DFT results

compound & symmetry & system & method & result \\
\hline
RuB2 (ruthenium diboride) & Pmmn, no. 59 & - & HSE06 hybrid DFT & D(E) averaged from about 0.2 eV below to about 0.2 eV above EF 0.124 states/eV per atom \\
Hf2Zr2CN & Cmmm, no. 65 & - & r2SCAN meta-GGA & D(E) averaged from about 0.2 eV below to about 0.2 eV above EF 0.473 states/eV per atom; unscreened plasma energy averaged over polarisation directions 4.047 eV; direction-averaged resistivity scaling figure of merit (ρ0λ) 14.39 10⁻¹⁶ Ω m² \\
CaAgZnSi2 & I-4m2 & - & HSE06 hybrid DFT & D(E) averaged from about 0.2 eV below to about 0.2 eV above EF 0.152 states/eV per atom; G_Hill 49.67 GPa; Young's modulus (Voigt–Reuss–Hill average) 122.8 GPa; second-order elastic constant C11 138.8 GPa; second-order elastic constant C12 37.00 GPa; second-order elastic constant C13 48.39 GPa \\
Ca2Rh3Pd & R-3m, no. 166 & on the lattice of Ca2Rh3Ni & vdW-DF-cx & D(E) averaged from about 0.2 eV below to about 0.2 eV above EF 0.749 states/eV per atom \\